First-principles data

DFT (r2SCAN) predicts that Zn3In2O6 (space group No. 1) has an enthalpy of formation of -1.69 eV atom⁻¹.
HSE06+D3 gives YSbSe3 (space group No. 11) a net spin moment of 0.00 μB per atom.
optB86b-vdW predicts that zincblende ZnS (space group No. 216) has a theoretical bandgap of 2.05 eV. As measured, ZnS (F-43m) has a band gap of 3.68 eV (zincblende, 300 K).
DFT (r2SCAN) predicts that ScHf5N3 (space group No. 12) (remark: 50% if the elements aren't told apart) has a Wulff area fraction of the main facet family of 22.6 %.